1. C10H10N4NiS4 in C2/c: r²SCAN+rVV10 mean Bader charge (Ni) 0.55 e, mean Bader charge (C) 0.37 e, mean Bader charge (N) -1.27 e, mean Bader charge (H) 0.09 e, mean Bader charge (S) -0.02 e
2. MnGeOTe in P2$_{1}$/m: r²SCAN mean Bader charge (Mn) 0.96 e, mean Bader charge (Ge) 1.25 e, mean Bader charge (O) -1.27 e, mean Bader charge (Te) -0.94 e
3. RbPdPu$_{2}$S$_{4}$ in Cmcm: r²SCAN mean Bader charge (Rb) 0.81 e, mean Bader charge (Pd) 0.05 e, mean Bader charge (Pu) 1.81 e, mean Bader charge (S) -1.12 e
4. Ba$_{2}$Ag$_{3}$GaAl$_{4}$ in P$\bar{4}$m2: r²SCAN mean Bader charge (Ba) 1.22 e, mean Bader charge (Ag) -1.40 e, mean Bader charge (Ga) -0.94 e, mean Bader charge (Al) 0.68 e
5. PtCuSi in Pnma: r²SCAN mean Bader charge (Pt) -1.46 e, mean Bader charge (Cu) 0.25 e, mean Bader charge (Si) 1.20 e
6. SrCrCuAs$_{2}$ in I$\bar{4}$m2: r²SCAN mean Bader charge (Sr) 1.46 e, mean Bader charge (Cr) 0.86 e, mean Bader charge (Cu) 0.08 e, mean Bader charge (As) -1.20 e
7. Mo$_{6}$O$_{11}$ in P$\bar{1}$: r²SCAN+U mean Bader charge (Mo) 2.22 e, mean Bader charge (O) -1.21 e
8. ordered Ba$_{0.25}$Ca$_{0.75}$Al$_{2}$ in P3m1: r²SCAN mean Bader charge (Ba) 0.89 e, mean Bader charge (Ca) 1.29 e, mean Bader charge (Al) -0.59 e
9. Pb2CrO5 in C2/m: r²SCAN mean Bader charge (Pb) 1.46 e, mean Bader charge (Cr) 2.17 e, mean Bader charge (O) -1.02 e
10. Ca$_{8}$PtAg$_{2}$ in Cm: r²SCAN mean Bader charge (Ca) 1.08 e, mean Bader charge (Pt) -3.27 e, mean Bader charge (Ag) -2.68 e
11. La$_{8}$Pd$_{5}$Pt in I$\bar{4}$: r²SCAN mean Bader charge (La) 1.29 e, mean Bader charge (Pd) -1.67 e, mean Bader charge (Pt) -1.98 e
12. Ce$_{3}$PdS$_{6}$ in Cmc2$_{1}$: r²SCAN mean Bader charge (Ce) 1.94 e, mean Bader charge (Pd) 0.21 e, mean Bader charge (S) -1.01 e